Computed values

In-Zn-O in the amorphous phase (In:Zn at. ratio 5:1), In atom (bonded to 5 O; 3.05 Å from the defect) at interstitial H (charge -1; as a hydroxyl; nearest metals In at 2.6 Å, In at 2.8 Å, In at 2.8 Å, In at 2.8 Å and In at 2.8 Å); r²SCAN (remark: not checked against measurements; a learned potential made the glass; it may ionize in a larger cell; metals trap two of the electrons, and in HSE06 such forms are almost never as stable as charge +1; includes a lasting rearrangement of the glass; without the cell's charged background, about 0.2 eV higher per unit of positive charge; with the core hole its sign may differ); initial-state indium 1s core-electron binding energy minus its mean value in the film without defects: -0.25 eV; initial-state ΔBE(In 1s) vs. the same atom without the defect: 0.08 eV
reaction Co(Me-amd)2* → Co(CH3NC(CH2)NCH3)(Me-amd)* + H* on Si-terminated CoSi2(111) precovered with 8.1 H per nm², 1.49 nm² cell, Me-amd: N,N'-dimethylacetamidinate; optB88-vdW//rev-vdW-DF2 (remark: the same calculation in rev-vdW-DF2 missed its lab check on clean surfaces' barriers; the layer has a lower arrangement that the search missed); saddle-point energy with respect to the gaseous reactant: -3.07 eV
Ni2Al3 (P-3m1), Cr on Ni's site; PBEsol on r2SCAN geometries (remark: not checked against measurements); solution energy of Cr relative to bulk Cr and bulk Ni: 2.71 eV
cubic diamond (C), Al–Be complex (Al(C)–Be(C)), defect charge +1, total spin 1, approximate point group C3v; r2SCAN on HSE06 geometries (remark: such values missed their lab check; not corrected for spin contamination); spin-spin dipolar zero-field splitting parameter D: 1237 MHz; absolute value of the rhombic ZFS parameter E (spin-spin part): 0.00 MHz
polar orthorhombic (Pca21) Hf0.75Zr0.25O2 with Ti on 6.25% of the cation sites, unstressed, disorder represented by a single Hf23Zr7Ti2O64 quasirandom cell; HSE06; average clamped static dielectric constant: 24.2; ε11^S (static, a = long axis): 20.7; static dielectric constant along b at fixed strain: 26.1; ε33^S (static, polar axis c): 25.7
zinc-blende AlP, substitutional Bi on the P site; r2SCAN with HSE06 band edges; highest stable charge state: 1 e; lowest charge state that is stable: 0.00 e
Ge(100)-p(2×2) (clean, buckled dimers), Zr atom (bonded to 4 N, and to 2 Ge of the surface) of intact adsorbed Zr(NMe2)4, 0.78 nm⁻² coverage; PBEsol ΔSCF on r2SCAN+rVV10 geometries (remark: its lab check passed, but had no case like this; its calibration, in a metal, may not carry over; less sure, as electrons probably drifted into a level that the hole pulls down; less sure for a transition metal in a compound); EB(Zr 3d5/2) (adsorbate-free surface E_vac = 0, calibrated to one experimental line): 185.37 eV
amorphous In-Ga-Zn oxide (In:Ga:Zn = 2:1:1), O atom (bonded to 4 In at 2.14 to 2.38 Å), defect-free, quenched sample 8; r2SCAN with semicore states (remark: such values missed their lab check; a learned potential made the glass); C_Q(¹⁷O): 2.84 MHz
gas-phase dissociation Ti(OMe)3(OSiMe3)⁻ → Ti(OMe)3 + OSiMe3⁻; ωB97M-V//ωB97X-D3(BJ) (remark: not checked against measurements); energy of dissociation at 0 K: 2.43 eV
wurtzite AlN (P63mc), Hf on Al's site next to Li on Al's site, in its lowest form at each charge; HSE06 (remark: not checked against measurements); formation energy relative to the unstrained crystal at -1.5% hydrostatic volume strain, charge +1, Fermi energy at the valence band edge: 219 meV; formation energy relative to the unstrained crystal at +1.5% hydrostatic volume strain, charge +1, Fermi energy at the valence band edge: -222 meV; strain-induced shift in formation energy under -2% in-plane biaxial strain on (001), q = +1, EF = E_VBM: 400 meV; strain-induced shift in formation energy under +2% in-plane biaxial strain on (001), q = +1, EF = E_VBM: -507 meV; strain-induced shift in formation energy for the lowest-energy defect orientation, uniaxial stress along [100], -1% strain, q = +1, EF = E_VBM: 67 meV; strain-induced shift in formation energy for the lowest-energy defect orientation, uniaxial stress along [100], +1% strain, q = +1, EF = E_VBM: -88 meV
monoclinic ZrO2 (P21/c), As on Zr's site, net spin 1 μB at charge -2 and 0 μB at charge -3; r²SCAN (remark: one charge is never the lowest (negative U); the same atoms are lower as another defect; the host also self-traps holes; such energies were too low in their lab check); vertical optical emission energy, defect to valence band, charge -3 before capture: 2.99 eV
GaAlAs2 (space group P-4m2) in which Cd replaces 6.25% of the Ga atoms (6.8×10²⁰ cm⁻³), long-range-ordered alloy, regularly spaced neutral dopants, constrained to the pristine r2SCAN cell, no SO coupling; HSE06 on r2SCAN geometries (remark: not checked against measurements); ΔE of the lowest split CBM level (doped minus undoped): 0.035 eV; spectral weight of the lowest level of the split conduction band edge: 71 %; conduction band edge shift ΔEc on doping (second-lowest split level): 0.248 eV; fraction of conduction-band-edge spectral weight in the second lowest of the split levels: 16 %; shift of the third-lowest component of the split CBM relative to the undoped CBM: 0.522 eV; w3 of the split conduction band minimum: 8 %
RuO4 adsorbed on Ru/Si-terminated CsCl-type RuSi(110) precovered with 16.5 Ru per nm², surface cell area 0.97 nm²; optB88-vdW//rev-vdW-DF2 (remark: the same calculation in rev-vdW-DF2 missed its lab check on clean surfaces; the surface itself rearranges; it may split as it lands); Ead (negative = bound): -6.98 eV; change in adsorption energy relative to the clean surface (positive = weaker binding): -1.73 eV
Hf on Si's site near the interface of monoclinic HfO2(001) on amorphous SiO2, 1.6 Å into the amorphous SiO2 from interface 2, at a site bonded to 4 O, Fermi level at the VBM of monoclinic HfO2, against hcp Hf and Si; HSE06 (remark: one site in one model; includes a wider rearrangement of the stack; a hybrid's energy for a metal is a doubtful reference; not checked against measurements); ΔHf (q = -1): 5.66 eV
gaseous Nb(O)H(OiPr)2, name: hydridodiisopropoxooxoniobium; binary-encounter-Bethe (BEB) theory on G0W0 levels//ωB97X-D3(BJ) (remark: not checked against measurements); total ionisation cross section σ_ion for 100 eV electrons: 26.7 Å²; total ionisation cross section σ_ion for 200 eV electrons: 21.7 Å²; total ionisation cross section σ_ion for 500 eV electrons: 13.0 Å²; total ionisation cross section σ_ion for 1000 eV electrons: 7.91 Å²
In-Ga-O in the amorphous phase (In:Ga at. ratio 3:1), In atom (bonded to 6 O at 2.09 to 2.33 Å), pristine structure from quench run 7; r2SCAN with semicore states (remark: such values missed their lab check, which had only other elements; a learned potential made the glass; the sign means little, as η is near 1); ¹¹⁵In quadrupolar coupling constant C_Q: 201 MHz
C6H4O2²⁻ binding step [In(C6H4O2)2(H2O)2]⁻ + C6H4O2²⁻ ⇌ [In(C6H4O2)3]³⁻ + 2 H2O in water, ligand, in any protonation state: catecholate; r2SCAN-D4/SMD//B3LYP-D4 with 12 explicit outer waters (remark: the same calculation in ωB97M-V/SMD missed its lab check; the method's mean absolute error on like measurements is 2.9 log units); log₁₀ K_bind (25 °C): 9.4
gaseous MnEt(CO)4, name: tetracarbonyl(ethyl)manganese; ωB97M-V without VV10//ωB97X-D3(BJ) (remark: not checked against measurements); orientationally averaged static electronic polarizability: 16.9 Å³
In-Ga-O in the amorphous phase (In:Ga at. ratio 1:2), Ga atom (bonded to 4 O; 3.57 Å from the defect) at interstitial H (charge -1; as H on metal; nearest metals Ga at 1.7 Å, In at 2.1 Å, Ga at 2.5 Å, Ga at 3.1 Å and Ga at 3.4 Å); LAK on r2SCAN geometries (remark: such values missed their lab check; a learned potential made the glass; usually not the lowest form at this charge); ⁷¹Ga NMR quadrupolar coupling parameter C_Q: 20.9 MHz
4H-SiC, As–H complex (As(Si)–H(i)), Si k-site, spin moment 1 μB at q = +1, 0 μB at q = 0, not the ground-state structure at q = 0 but a metastable one; HSE06 (remark: one charge is never the lowest (negative U); such energies were too low in their lab check); vertical emission energy for radiative electron capture at charge state +1: 1.20 eV; vertical defect-to-conduction-band transition energy, initial charge 0: 2.42 eV; vertical optical emission energy, defect to valence band, charge 0 before capture: 0.72 eV; vertical absorption energy for exciting a valence band electron to the defect at charge +1: 1.95 eV
O at an interstitial site in a-In2O3, charge -2, as an oxide ion, with O bonded to In at 2.02 Å, In at 2.04 Å, In at 2.17 Å; r²SCAN (remark: a learned potential made the glass); harmonic frequency of the defect's highest localized mode with the host clamped: 665 cm-1; Bader charge of that O: -1.27 e
a-In–Ga–Zn–O with cation ratio In:Ga:Zn = 2:1:2, O atom (bonded to 2 In and 1 Zn; to 2 In, 1 Ga and 1 Zn without the defect; 3.11 Å from the defect) at interstitial H (charge -1; as H on metal; nearest metals Ga at 1.6 Å, Ga at 1.9 Å, Zn at 3.1 Å, In at 3.1 Å and Ga at 3.4 Å); HSE06 on r2SCAN geometries (remark: such values missed their lab check; a learned potential made the glass; usually not the lowest form at this charge; includes a lasting rearrangement of the glass); C_Q(¹⁷O): 5.03 MHz
reaction Ti(CH3)Cl3* → Ti(CH3)Cl2* + Cl* on Al-terminated γ-TiAl(110) precovered with 17.5 Al per nm², surface cell area 1.37 nm²; optB88-vdW//rev-vdW-DF2 (remark: the same calculation in rev-vdW-DF2 missed its lab check on clean surfaces' barriers; DFT didn't follow the whole path; it binds differently on the clean surface); TS energy shift, covered minus clean surface, gas-referenced: 1.39 eV
reaction Rh(hfac)(CO)2* + H* → Rh(CO)2* + Hhfac* on Rh(100), Hhfac: hexafluoroacetylacetone (enol), hfac: hexafluoroacetylacetonate; rev-vdW-DF2; Rh-O separation at the saddle point for the dissociating bond: 2.31 Å; oxygen-hydrogen distance in the activated complex (bond being formed): 1.38 Å; ν_imag of the transition state (magnitude, slab frozen): 1150 cm-1; Bader charge on the adsorbate in the transition state (net): -1.05 e; ZPE correction to the forward barrier: -0.09 eV